1. reaction Ru(hfac)* → Ru* + hfac* on Ru(0001), hfac: hexafluoroacetylacetonate: harmonic transition-state theory on rev-vdW-DF2 (remark: this method missed its lab check on barriers; an earlier saddle may be higher) log10 k$_{f}$(200 °C) in s⁻¹ 10.6, log10 k$_{f}$(300 °C) in s⁻¹ 11.0, log10 k$_{f}$(400 °C) in s⁻¹ 11.3, log10 of the reverse reaction rate per site in s⁻¹ at unit coverages and 300 °C 9.4